crystal	symmetry	theory	net magnetic moment [μB per atom]	expt.
Nb20Bi4O13	P4/mmm, tetragonal	DFT-r2SCAN	0.00	-
Hf3Mg2Ge3	P63/mcm, hexagonal	DFT-r2SCAN	0.00	-
NaLi2As	Pnma	DFT-r2SCAN	0.00	-
hematite (Fe2O3)	-	DFT-r2SCAN	0.00	saturation moment per atom = 0.002 μB (α (hematite), in a saturating field, along perpendicular to [111], weak ferromagnetic moment of canted antiferromagnet)